Calculated properties

compound & case & method & remark & ¹¹⁵In quadrupolar coupling constant C_Q [MHz] & EFG tensor asymmetry \\
\hline
amorphous form of InGaZnO$_{4}$ & In atom (neighbours O at 1.98, 2.26, 2.35, 2.39 and 2.51 Å; H at 1.79 Å; nearest metal Ga at 3.10 Å; 1.79 Å from the defect) at an O vacancy holding two H (charge +2; as one H on metal and a hydroxyl; the missing O was bonded to 3 In and 1 Zn; nearest metals In at 2.0 Å, In at 2.3 Å, In at 2.4 Å, Zn at 2.4 Å and Zn at 3.0 Å) & r2SCAN & such values missed their lab check, which had only other elements; a learned potential made the glass & -527 & 0.28 \\